Computed values

crystal, space group, case, method, result
Sr18NiTi6Ge2O36, Fmmm, -, DFT-r2SCAN, density 5.22 g/cm³; energy above competing phases 23 meV/atom; cohesive energy 5.85 eV/atom
MoLu2O6, "P2/c, No. 13", temperature: 300, DFT-HSE06, lattice thermal conductivity in its best direction at 300 K by the Boltzmann equation in HSE06 4.43 W/(m K); mean lattice thermal conductivity with one isotope of each element at 300 K by the Boltzmann equation in HSE06 3.73 W/(m K); share of the heat-carrying phonons' scattering that is by four-phonon collisions at 300 K by the Boltzmann equation in HSE06 4.6 %; free path beyond which half of the heat is carried at 300 K by the Boltzmann equation in HSE06 34.6 nm; lattice thermal conductivity along a at 300 K by the Boltzmann equation in HSE06 3.31 W/(m K); lattice thermal conductivity along b at 300 K by the Boltzmann equation in HSE06 4.43 W/(m K)
Sc3ZnN, Pm-3m, (100) surface, DFT-PBEsol, surface energy 1.45 J/m2
Ga5MgO8, "P4332, No. 212", -, DFT-r2SCAN, width of the clear window above the lowest plasmon 4.29 eV; width of the hyperbolic range of photon energy 0.00 eV; chroma C* 12; lightness L* 16; redness a* 0.00; yellowness b* -12